| Formula | Space group | System | Functional | Remark | Result |
|---|---|---|---|---|---|
| NbSSe | P-6m2 | +1.5% uniaxial strain along [0001] | GGA-PBEsol | doubtful | density of states N(E) averaged over approximately E$_{F}$ ± 0.4 eV 0.694 states/eV per atom |
| orthorhombic chromium vanadate | Cmcm, #63 | uniaxial [001] strain of -1.5%, laterally clamped | GGA-PBE | - | magnetization M 0.50 Bohr magnetons per atom |
| ordered Mg$_{0.5}$Zn$_{0.5}$Se | R$\bar{3}$m, #166 | - | GGA-PBE | doubtful | harmonic average of the effective mass of holes over crystal directions 0.572 m_e |
| Sc$_{4}$RuZnGa$_{2}$ | R$\bar{3}$m, #166 | - | PET-OMAD-S (machine-learned potential) | without LO-TO splitting | maximum zone-center phonon frequency (no LO-TO splitting) 253 cm⁻¹ |
| ordered InSb$_{0.75}$P$_{0.25}$ | P$\bar{4}$3m, #215 | - | PET-OMAD-S (machine-learned potential) | - | Hill-averaged shear modulus G$_{H}$ 19.70 GPa; Hill Young's modulus E$_{H}$ 51.89 GPa; C11 64.34 GPa; C12 38.63 GPa; C44 26.24 GPa; ν (Hill average) 0.317 |
| W$_{2}$MoS$_{6}$ | - | 2D sheet, +2.4% in-plane uniaxial strain perpendicular to the shortest lattice vector | HSE06@PBE | - | CBM depth below vacuum 3.67 eV |
| ZrTa2NbN4 | Cmmm | - | SevenNet-l3i5 (machine-learned potential) | - | Hill-averaged shear modulus G$_{H}$ 64.15 GPa; Hill Young's modulus E$_{H}$ 179.9 GPa; ν (Hill average) 0.402; longitudinal sound velocity v$_{l}$ (polycrystalline) 5.923 km s⁻¹; transverse wave speed c$_{T}$ in a polycrystalline solid 2.393 km s⁻¹; θ$_{D}$ from the mean sound velocity 361.1 K |
| Ti$_{13}$Cr$_{8}$Al$_{9}$ | R3m, #160 | - | GGA-PBE | - | a-axis lattice constant 8.733 angstrom; unit-cell parameter c 21.32 angstrom |